We ran PBE on cotunnite-type strontium dihydride (space group Pnma) (-3.6% (001) biaxial strain) and found that its maximum first-shell bond length around hydrogen is 3.030 Å and its strain component in the direction normal to (001) is 2.250 %. We ran GW (G₀W₀@PBE) on Sc2GaN3 (space group P-3m1) (uniaxial [11-20] strain of -2.4%) and found that its calculated lowest direct bandgap is 2.858 eV. We ran PBEsol on Li2ClBr (space group P3m1) and found that its cell volume per atom is 22.3 Å^3/atom. We ran PBE on hcp Mn (space group P63/mmc) (remark: doubtful) and found that its density of states at the Fermi level is 1.316 states/eV per atom and its mean Fermi velocity ⟨vF⟩ is 2.922 10⁵ m/s. We ran PBEsol0 on Rb4SnS4 (space group P-43m) and found that its calculated lowest direct bandgap is 3.657 eV. We ran LDA on alpha-Sn (space group Fd-3m) and found that its N(E) within ~0.2 eV of EF is 0.079 states/eV per atom. We ran LDA on GeSi2O6 (space group C222) (uniaxial [001] strain of -0.75%) and found that its E_strained − E_unstrained is 0.200 meV atom⁻¹ and its uniaxial tensile stress (negative in compression) is -0.538 GPa. We ran vdW-DF-cx on La4As3 (space group I-43d) (remark: doubtful: it includes the strain energy of another functional's geometry) and found that its formation energy per atom is -1.37 eV atom⁻¹.